Simulation summary

Task: estimate the DFT (r2SCAN) result for a (101)-oriented surface of Ca2TmCu6Ge6 [Fmmm].
Answer: work function 4.3 eV

Task: estimate the r2SCAN+rVV10 result for the (0001) surface of Gd2BiI2 [P-3m1].
Answer: work function 3.6 eV

Task: estimate the DFT (r2SCAN) result for a (130)-oriented surface of Ti3RhN [Cmcm].
Answer: work function 4.2 eV

Q: What does DFT (LDA) give for the (0001) surface of Ir3Si2 [P-3m1]?
A: The work function is 5.5 eV.

Q: What does DFT (r2SCAN) give for a (100)-oriented surface of Ca4RuN4 [P-1]?
A: The work function is 2.5 eV.

Task: estimate the r2SCAN+rVV10 result for a (112)-oriented surface of Hf5N2 [C2/c].
Answer: work function 4.0 eV

Task: estimate the DFT (r2SCAN) result for the (001) surface of Pd9Te4 [P21/c].
Answer: work function 4.7 eV

Task: estimate the DFT (r2SCAN) result for a (110)-oriented surface of HfZr4N [C2/c].
Answer: work function 3.4 eV

Task: estimate the DFT (r2SCAN) result for a (112)-oriented surface of Pd5TlS [P4/mmm].
Answer: work function 4.6 eV

Task: estimate the RPBE result for a (010)-oriented surface of Pd13S2 [P-1].
Answer: work function 4.8 eV

Q: What does DFT (r2SCAN) give for a (150)-oriented surface of Zr3GaC [Cmcm]?
A: The work function is 3.5 eV.

Q: What does DFT (r2SCAN) give for a (211)-oriented surface of CaPt4Ga2 [P42/mnm]?
A: The work function is 4.4 eV.

Task: estimate the DFT (r2SCAN) result for the (10-13) surface of Hf2Ti3N4 [P-3m1].
Answer: work function 2.9 eV

Q: What does r2SCAN+rVV10 give for the (111) surface of Ni [Fm-3m] (no spin)?
A: The work function is 5.3 eV.
Experimentally, the (111) surface of Ni (Fm-3m) has a work function of 5.35 eV (fcc, single crystal, (111) face, photoemission).

Task: estimate the DFT (r2SCAN) result for the (001) surface of SrNi2Cd [Pmma].
Answer: work function 3.1 eV

Task: estimate the DFT (r2SCAN) result for a (114)-oriented surface of Ta3Tc [P4/mmm].
Answer: work function 3.8 eV

Q: What does r2SCAN+rVV10 give for a (111)-oriented surface of BaTl8 [I4/mmm]?
A: The work function is 3.4 eV.

Q: What does DFT (r2SCAN) give for the (310) surface of Ta5Ni [C2/m] (no spin)?
A: The work function is 4.7 eV.

Task: estimate the r2SCAN+rVV10 result for the (100) surface of rock-salt NdSe [Fm-3m].
Answer: work function 2.7 eV

Task: estimate the DFT (r2SCAN) result for a (30-32)-oriented surface of GdPtSn [P-62m].
Answer: work function 3.7 eV

Task: estimate the DFT (r2SCAN) result for a (010)-oriented surface of HfZrIr [Fmmm].
Answer: work function 3.6 eV

Q: What does DFT (r2SCAN) give for a (010)-oriented surface of YFeSi2 [P21/m]?
A: The work function is 4.0 eV.

Q: What does DFT (r2SCAN) give for a (210)-oriented surface of cubic Laves phase MgCu2?
A: The work function is 3.9 eV.

Task: estimate the DFT (r2SCAN) result for a (101)-oriented surface of ScFeSi [Pnma].
Answer: work function 3.3 eV